{"formula": "3C-SiC", "sg": "#216", "case": "Ga_C defect, defect density 1e20 cm-3, +2 charge state, 3 unpaired spins, electron-phonon scattering not included", "xc": "HSE06 (partly with r2SCAN force constants) + T-matrix and Boltzmann transport", "remark": "the same calculation in r2SCAN missed its lab check on dopants that give free carriers; the defect's scattering is probably a little low; leaves out scattering by the defect's spin or reorientation; from a small supercell, whose images affect the defect strongly", "mean defect scattering rate of 2 THz phonons [ns⁻¹]": 0.76, "mean defect scattering rate of 3 THz phonons [ns⁻¹]": 10, "mean defect scattering rate of 4 THz phonons [ns⁻¹]": 570, "mean defect scattering rate of 6 THz phonons [ns⁻¹]": 55, "mean defect scattering rate of 8 THz phonons [ns⁻¹]": 130, "mean defect scattering rate of 12 THz phonons [ns⁻¹]": 130}
{"formula": "monoclinic Ga2O3", "case": "H_i defect, defects of charge +1 at 1 × 10²⁰ cm⁻³, no scattering by free electrons or holes", "xc": "HSE06 (partly with r2SCAN force constants) + T-matrix and Boltzmann transport", "remark": "the same calculation in r2SCAN missed its lab check on dopants that give free carriers; the defect's scattering is probably a little low", "mean defect scattering rate of 1.5 THz phonons [ns⁻¹]": 0.33, "mean defect scattering rate of 2 THz phonons [ns⁻¹]": 1.4, "mean defect scattering rate of 3 THz phonons [ns⁻¹]": 6.0, "mean defect scattering rate of 4 THz phonons [ns⁻¹]": 38, "mean defect scattering rate of 6 THz phonons [ns⁻¹]": 44}